r²SCAN+rVV10 predicts that a Cl atom (bonded to Al) of intact adsorbed AlCl3 on clean m-HfO<sub>2</sub>(001) (coverage 0.95 per nm²) (remark: the surface is metastable, as it has a lower form; at best metastable, as a reacted form is lower) has a length of the Cl–Al bond of 2.14 Å and a vertical distance above the highest heavy atom of the adsorbate-free surface of 3.2 Å.
r²SCAN+rVV10 predicts that a Cl atom (in AlCl2; bonded to Al, and to Al of the surface) of the adsorbed product of the step AlCl3 → AlCl2* + Cl* on clean Al(111) (coverage 0.91 per nm²) (remark: the product may have lower forms) has a length of the Cl–Al bond of 2.24 Å, an adsorbate–substrate bond distance d(Cl–Al) of 2.53 Å and a vertical distance above the highest heavy atom of the adsorbate-free surface of 2.7 Å.